First-principles data

At the r2SCAN+rVV10 level, a shorted parallel-plate capacitor made of (0001)-oriented WZ GaN and (111)-oriented, niobium-terminated NbN electrodes (8 cation planes thick, rock-salt NbN strained to fit the film, single domain, at the interface that the polarization points away from) (remark: not checked against measurements; an interface reacted) shows a height of the first electrode layer above the film's outermost cations of 2.75 Å, a buckling Δz of the first electrode plane of 0.00 Å, an areal charge density σ of the nearer electrode half from Bader analysis of 5.17 e/nm², an average Bader charge of the film's outermost N atoms of -1.63 e and a maximum vertical offset Δz of the film's N from its outermost cations (positive toward the electrode) of 0.62 Å.

According to r2SCAN+rVV10, (111)-oriented polar orthorhombic Hf0.5Zr0.5O2 (space group Pca2_1) between short-circuited (0001)-oriented ruthenium electrodes (6 cation planes thick, ordered alloy, hcp Ru strained to fit the film, abrupt single-domain model, polarization counted from cubic fluorite, with 1 O added for each outermost cation at its top interface, polarized toward the top interface, at the interface that the polarization points away from) (remark: not checked against measurements) has a height of the first electrode layer above the film's outermost cations of 2.90 Å, a buckling Δz of the first electrode plane of 0.17 Å, an areal charge density σ of the nearer electrode half from Bader analysis of 1.48 e/nm², an average Bader charge of the film's outermost O atoms of -1.24 e and a maximum vertical offset Δz of the film's O from its outermost cations (positive toward the electrode) of 1.00 Å.

At the r2SCAN+rVV10 level, a w-ZnO(0001) capacitor (Al(111) electrodes, shorted, V = 0) (8 cation planes thick, fcc Al strained to fit the film, single domain, at the interface that the polarization points toward) (remark: not checked against measurements; an electrode reconstructed; an interface reacted; the film reconstructed here) shows a height of the first electrode layer above the film's outermost cations of 2.89 Å, a buckling Δz of the first electrode plane of 1.64 Å, an areal charge density σ of the nearer electrode half from Bader analysis of 21.64 e/nm², an average Bader charge of the film's outermost O atoms of -1.75 e and a maximum vertical offset Δz of the film's O from its outermost cations (positive toward the electrode) of 3.03 Å.

At the r2SCAN+rVV10 level, a shorted parallel-plate capacitor made of (0001)-oriented WZ Al0.67Sc0.33N and (111)-oriented, nitrogen-terminated VN electrodes (8 cation layers thick, ordered alloy with zigzag minority-cation chains, rock-salt VN strained to match the film, abrupt single-domain model, interface with the polarization pointing away from it) (remark: not checked against measurements; an electrode reconstructed) shows a height of the first electrode layer above the film's outermost cations of 2.47 Å, a buckling Δz of the first electrode plane of 0.28 Å, an areal charge density σ of the nearer electrode half from Bader analysis of -0.05 e/nm², an average Bader charge of the film's outermost N atoms of -1.77 e and a maximum vertical offset Δz of the film's N from its outermost cations (positive toward the electrode) of 0.84 Å.